Simulation summary

1. α-cristobalite SiO2(101) surface with 4.9 single silanol groups per nm², band of the bend of OH bonded to Si (mixed with the motion of the slab's own bonds; Si-O stretch of OH bonded to Si; 2 modes per cell) at the reacting site before the step O-HfCl3* + H2O → O-HfCl2(OH)* + HCl (earlier: HfCl4 binds at O-H and loses Cl as HCl), in-plane cell area of 1.6 nm²: r2SCAN+rVV10 (remark: less sure, as it couples to atoms that were held) fraction of the band's vibrational character from the assigned motion 65 %